Within r²SCAN-D4//PBE0-D3(BJ), the gas-phase reaction cyclo[C(CH2CH3)(SiH3)CHCHCHCH] → cyclo[C(CHCH3)CHCHCHCH] + SiH4 (remark: not checked against measurements) is found to have a molar reaction enthalpy at 298 K of 94.4 kJ/mol.